Calculated properties

Within r2SCAN ΔSCF, a Zn atom (neighbours O at 1.91, 1.91 and 2.08 Å; H at 1.68 Å; nearest metal Ga at 3.12 Å; 1.68 Å from the defect) at interstitial H (charge -1; as H on metal; nearest metals Zn at 1.7 Å, In at 1.9 Å, In at 3.4 Å, Zn at 3.5 Å and Ga at 3.5 Å) in amorphous InGaZnO4 of low density (4.75 g/cm³) (remark: not checked against measurements; a learned potential made the glass; usually not the lowest form at this charge; includes a lasting rearrangement of the glass; without the cell's charged background, about 0.2 eV higher per unit of positive charge) is found to have a ΔBE(Zn 2p) relative to the Zn mean in the defect-free film of -0.62 eV.